Calculations on orthorhombic AsTeY (Pnma) with r2SCAN yield a mean electron mass of 0.22 electron masses.